With r2SCAN-L, we obtain for the tetragonal Rh₃BSn(100) surface (I4/mcm) (t_film = 11.4 Å) a density of states within about 0.2 eV of the Fermi level of 0.427 states/eV per atom.